Computed values

Calculations on BaPd2P2 (P4/mmm, No. 123) with GGA-PBEsol yield a net magnetic moment μ of 0.00 μB/atom. Calculations on Zr3Os (Fm-3m, No. 225) with GGA-PBE yield a net magnetic moment μ of 0.00 μB/atom.